DFT results

SnWMo2O8 (Cm) by r²SCAN → magnetic moment per atom 0.00 Bohr magnetons per atom
ZnGa2SnP4 (I-42m) by r²SCAN → magnetic moment per atom 0.00 Bohr magnetons per atom
MgZr4N6 (C2/m) by GGA-PBEsol → magnetic moment per atom 0.00 Bohr magnetons per atom
Fe3Pd2 (I4/mmm) by r²SCAN (remark: the magnetic order is undecided) → magnetic moment per atom 0.00 Bohr magnetons per atom
lutetium tantalate (P2/c) by HSE06 → magnetic moment per atom 0.00 Bohr magnetons per atom
AgAuIn2S4 (I-42m) by r2SCAN+rVV10 → magnetic moment per atom 0.00 Bohr magnetons per atom
Rb3LuGe2O7 (P63/mmc) by r2SCANh → magnetic moment per atom 0.00 Bohr magnetons per atom
Mg6ZrS8 (Cmmm) by HSE06 → magnetic moment per atom 0.00 Bohr magnetons per atom
TlCuThTe3 (Pnma) by HSE06 → magnetic moment per atom 0.00 Bohr magnetons per atom
MgAl14O18(NO3)2(OH)6 (P-1) by r2SCAN+rVV10 → magnetic moment per atom 0.00 Bohr magnetons per atom
CaOs6Si4 (P-6m2) by r²SCAN → magnetic moment per atom 0.00 Bohr magnetons per atom
CdZnI4 (I41cd) by r2SCAN+rVV10 → magnetic moment per atom 0.00 Bohr magnetons per atom
iron dicarbide (P-6m2) by r²SCAN → magnetic moment per atom 0.00 Bohr magnetons per atom
Pb2FeNbO6 (I4mm) by r2SCAN+U → magnetic moment per atom 0.00 Bohr magnetons per atom
ReRuOsB6 (Amm2) by r²SCAN → magnetic moment per atom 0.00 Bohr magnetons per atom
PtAu3H (P3m1) by r²SCAN → magnetic moment per atom 0.00 Bohr magnetons per atom
Rb2GdYS4 (R-3m) by r²SCAN → magnetic moment per atom 0.00 Bohr magnetons per atom
ZnIn6As4Se4 (F-43m) by r2SCAN+rVV10 → magnetic moment per atom 0.00 Bohr magnetons per atom
Cs4B6Bi5Sb6 (R3) by HSE06 → magnetic moment per atom 0.00 Bohr magnetons per atom
Hg2GaTe3Br (Pc) by r2SCAN+rVV10 → magnetic moment per atom 0.00 Bohr magnetons per atom
TiTaVO6 (I41md) by r2SCAN+U (remark: the magnetic order is undecided) → magnetic moment per atom 0.22 Bohr magnetons per atom
CaN4 (Pnma) by GGA-PBEsol → magnetic moment per atom 0.00 Bohr magnetons per atom
Mn4CoNi3 (Im-3m) by r²SCAN → magnetic moment per atom 2.37 Bohr magnetons per atom
HfNbC (Pmn21) by r²SCAN → magnetic moment per atom 0.00 Bohr magnetons per atom